BGeIn [P63/mmc, #194]
functional: GGA-PBE
remark: doubtful
density of states within about 0.2 eV of the Fermi energy: 0.214 states/eV per atom

HfSe2Te2Ti, ultrathin sheet, +1.5% uniaxial strain along a shortest lattice vector, other dimensions held
functional: GGA-PBE
remark: doubtful
density of states within about 0.2 eV of the Fermi energy: 0.271 states/eV per atom